When a nearest-neighbor S_N–Zr_Al pair in wurtzite aluminum nitride (P6_3mc) (charge -1, spin 1/2, about C1 symmetry, nucleus: N with 3 Al at 1.81 to 1.86 Å and 1 Zr at 2.13 Å, 2.13 Å from the atom with the most spin) is calculated with PBEsol on HSE06 geometries (remark: the ground state is unsure), the ¹⁴N isotropic hyperfine coupling constant is -0.52 MHz, the ¹⁴N anisotropic hyperfine constant b (A∥ = a + 2b) is 2.12 MHz, the ¹⁴N NQCC is -0.95 MHz and the integrated spin magnetization in the atom's Voronoi volume is 0.056 electrons. When Ni on B's site in BN (F-43m) (charge +1, spin 1, about Cs symmetry, nucleus: N with 3 B at 1.53 to 1.57 Å and 1 Ni at 1.77 Å, 1.77 Å from the atom with the most spin, mean of 2 alike) is calculated with DD-PBE0 on HSE06 geometries, the ¹⁴N isotropic hyperfine coupling constant is 7.73 MHz, the ¹⁴N anisotropic hyperfine constant b (A∥ = a + 2b) is 5.98 MHz, the ¹⁴N NQCC is 0.87 MHz and the integrated spin magnetization in the atom's Voronoi volume is 0.206 electrons.